GaMg4Ba5, slab cut parallel to the (110) plane, ~9 Å slab cut parallel to {110} of the cubic parent structure, with Ge occupying the outermost Ga sites by PBEsol -> WF 2.61 eV
AsP (space group No. 11), Mg_{As} center, 1 out of 16 by rVV10 -> density of electronic states g(E) within roughly 0.4 eV on either side of the Fermi level 0.197 states/eV per atom
Cd5OS4(100) slab (space group No. 119), 8.1 Å slab by HSE06 (remark: doubtful: the cells may differ in a second way, such as a distortion that only some of them made, so their differences needn't come from the stated change) -> distance between the top and bottom atomic planes of the slab 7.676 Å
Ga3Ag3Mg(11-20) slab (space group No. 166), 8.3 Å slab by HSEsol -> WF 4.16 eV